We ran RPBE//rev-vdW-DF2 on the loss of H from cyclo[CH₂CHCHCHCHCH](a) to yield C₆H₆(a) + H(a) on Ru(0001) (remark: not checked against measurements) and found that its reaction energy (each species adsorbed separately) is -0.48 eV.
We ran rev-vdW-DF2//r2SCAN+rVV10 on the reaction Ru(tmm)(CO)3 → Ru(tmm)(CO)2* + CO (Ru(tmm)(CO)3 = tricarbonyl(trimethylenemethane)ruthenium) at a full inhibitor layer of butylphosphonic acid (bound by BuPO3H2 + OH* → PC4H10O3* + H2O; 1.4 per nm²), less one molecule per cell, on amorphous WO3 with 4.1 OH per nm² (a model of tungsten's native oxide) (1.46 nm² cell) (remark: not checked against measurements; one patch of a glass that a learned potential made) and found that its reaction energy (from the separated reactants to the adsorbed products) is 0.76 eV and its reaction energy (from the separated reactants to the separated products) is 1.03 eV.
We ran optB88-vdW//rev-vdW-DF2 on the reaction Al(C2H5)3Cl* + TiCpCl2* → Ti(C2H5)CpCl2* + Al(C2H5)2Cl* on Al-terminated γ-TiAl(110) (remark: this method puts whole depositions too far uphill) and found that its reaction energy (each species adsorbed separately) is 0.28 eV.
When the reaction Ni(CH3CH(CH3)NC(CH3)NC(CH3)CH3)(iPr-amd)* → Ni(iPr-amd)* + CH3CH(CH3)NC(CH3)NC(CH3)CH3* on Ni-terminated δ-Ni2Si(100) (axes b < a < c) (iPr-amd: N,N'-diisopropylacetamidinate) is calculated with rev-vdW-DF2 (remark: this method puts whole depositions too far uphill), the reaction energy (each species adsorbed separately) is -0.89 eV.
We ran optB88-vdW//rev-vdW-DF2 on the surface reaction CH₃OH_ads → CH₃_ads + OH_ads over Pt(111) (remark: not checked against measurements) and found that its reaction energy (each species adsorbed separately) is 0.25 eV.
We ran r2SCAN+rVV10 on the reaction HfCp(OMe)3 → Hf(C5H5)(OMe)2* + OMe* (HfCp(OMe)3 = (cyclopentadienyl)trimethoxohafnium) at a full inhibitor layer of (dimethylamino)trimethylsilane (bound by SiMe3(NMe2) → SiC5H14N* + ½ H2; 2.0 per nm²) on W(110) (clean surface) (1.48 nm² of surface per supercell) (remark: not checked against measurements; a product has no bond to the surface, and might desorb; the inhibitors move aside, over an unknown barrier) and found that its reaction energy (from the separated reactants to the adsorbed products) is 0.68 eV.
When the reaction CH3Cl* → CH3* + Cl* on Ni/Si-terminated NiSi(010) (axes b < a < c) is calculated with RPBE//rev-vdW-DF2 (remark: not checked against measurements), the reaction energy (each species adsorbed separately) is -1.89 eV.
When cyclo[CH(SiH)CHCHCHCH]* ⟶ cyclo[CH(Si)CHCHCHCH]* + H* on CoSi₂(111) with Si termination is calculated with rev-vdW-DF2 (remark: not checked against measurements), the reaction energy (each species adsorbed separately) is -0.17 eV.
We ran optB88-vdW//rev-vdW-DF2 on AlHBr(a) → AlH(a) + Br(a) on the Mo(110) facet (remark: this method puts whole depositions too far uphill; a bond is so stretched that an adsorbate may be little more than its pieces) and found that its reaction energy (each species adsorbed separately) is -0.35 eV.
We ran optB88-vdW//rev-vdW-DF2 on the reaction TaNF* → TaN* + F* on N-terminated ε-TaN(10-11) (remark: this method puts whole depositions too far uphill) and found that its reaction energy (each species adsorbed separately) is 0.21 eV.
We ran r2SCAN+rVV10//rev-vdW-DF2 on the reaction Al(C2H5)(MeCp)* → Al(C2H5)* + (MeCp)* on Al/Sc-terminated Al3Sc(111) (remark: this method puts whole depositions too far uphill) and found that its reaction energy (each species adsorbed separately) is -0.89 eV.
We ran r2SCAN+rVV10//rev-vdW-DF2 on the reaction Al(C2H5)3Cl* + RuCl(CO)3* → Al(C2H5)2Cl* + Ru(C2H5)Cl(CO)3* on Al-terminated RuAl(100) (remark: this method puts whole depositions too far uphill; a pose with a barely broken bond is lower) and found that its reaction energy (each species adsorbed separately) is 0.18 eV.
We ran HSE06-D3(BJ)//r2SCAN+rVV10 on the reaction [C2H3O2]* + Hf(NMe2)4 → NMe2* + [C2H3O2]Hf(NMe2)3 (Hf(NMe2)4 = tetrakis(dimethylamido)hafnium) at a full inhibitor layer of acetic acid (bound by AcOH + OH* → C2H3O2* + H2O; 0.7 per nm²) on methylated a-SiO₂ (SiOCH model) with 2.8 Si-CH₃ and 1.4 OH per nm² (1.45 nm² of surface per supercell) (remark: not checked against measurements; one patch of a glass that a learned potential made; the by-product is still bonded; the slab may have a lower form) and found that its reaction energy (from the separated reactants to an intermediate that still holds the by-product) is -0.60 eV.
We ran RPBE//rev-vdW-DF2 on the reaction N2* → 2 N* on Hf/N-terminated HfN(100) (remark: not checked against measurements; the program warned about an electronic state) and found that its reaction energy (each species adsorbed separately) is 1.56 eV.
We ran RPBE//rev-vdW-DF2 on bond cleavage in Mo(NH₃)F₆* yielding Mo(NH₃)F₅* and F* on the Mo/N-terminated (001) facet of β-phase Mo₂N (remark: this method puts whole depositions too far uphill) and found that its reaction energy (each species adsorbed separately) is -0.31 eV.
When the reaction O-[C3H9Si]* + MoOCl4 → O-MoCl4(O[C3H9Si])* at a full inhibitor layer of (dimethylamino)trimethylsilane (bound by SiMe3(NMe2) + H* → SiC3H9* + C2H7N; 2.7 per nm²) on amorphous Al₂O₃ film surface with an areal OH density of 7.2/nm² (1.11 nm² of surface per supercell) is calculated with r2SCAN+rVV10 (remark: not checked against measurements; one patch of a glass that a learned potential made; the slab has a lower form), the reaction energy (from the separated reactants to the adsorbed products) is -1.01 eV.
We ran rev-vdW-DF2 on the bond-breaking step that turns adsorbed AlFI₂ into adsorbed AlI₂ plus fluorine adatom on Al/Rh-terminated RhAl(110) (remark: this method puts whole depositions too far uphill; a bond is so stretched that an adsorbate may be little more than its pieces; a pose with a barely broken bond is lower) and found that its reaction energy (each species adsorbed separately) is 1.29 eV.
When the reaction O-H* + HfI4 → O-HfI3* + HI at a full inhibitor layer of butylphosphonic acid (bound by BuPO3H2 + OH* → PC4H10O3* + H2O; 3.3 per nm²) on amorphous HfO₂ film surface with an areal OH density of 6.7/nm² (1.19 nm² of surface per supercell) is calculated with rev-vdW-DF2//r2SCAN+rVV10 (remark: not checked against measurements; one patch of a glass that a learned potential made), the reaction energy (from the separated reactants to the separated products) is -0.37 eV.
We ran r2SCAN+rVV10//rev-vdW-DF2 on cyclo[C(CHCH)CHCHCHCH]* + O* → cyclo[C(CHC)CHCHCHCH]* + OH* on Co(0001) (remark: not checked against measurements; its magnetic state may differ from rev-vdW-DF2's) and found that its reaction energy (each species adsorbed separately) is 0.19 eV.
We ran rev-vdW-DF2 on the reaction Al(Me-amd)(CH3)2* → Al(CH3)2* + Me-amd* on Al-terminated θ-CuAl2(001) (Me-amd: N,N'-dimethylacetamidinate) (remark: this method puts whole depositions too far uphill) and found that its reaction energy (each species adsorbed separately) is 0.34 eV.
When *SiH₂Br → *SiHBr + *H on t-WSi₂(112) (tetragonal phase, Si-terminated) is calculated with rev-vdW-DF2 (remark: not checked against measurements; the surface itself rearranges), the reaction energy (each species adsorbed separately) is -0.42 eV.
When the surface reaction CH₂C(O)NC_ads → CH₂CO_ads + CN_ads over Ni(111) is calculated with r2SCAN+rVV10//rev-vdW-DF2 (remark: not checked against measurements), the reaction energy (each species adsorbed separately) is -0.23 eV.
We ran optB88-vdW//rev-vdW-DF2 on the elementary step SiI₂CH₂CHCH₂* → SiICH₂CHCH₂* + I* on the Si-terminated (011) surface of MnP-type RhSi (axes b < a < c) (remark: not checked against measurements) and found that its reaction energy (each species adsorbed separately) is -0.36 eV.
When decomposition of adsorbed Al(CH₃)₂Cl to adsorbed Al(CH₃)Cl and adsorbed CH₃ on Al/Co-terminated CoAl(110) is calculated with RPBE//rev-vdW-DF2 (remark: this method puts whole depositions too far uphill), the reaction energy (each species adsorbed separately) is -0.50 eV.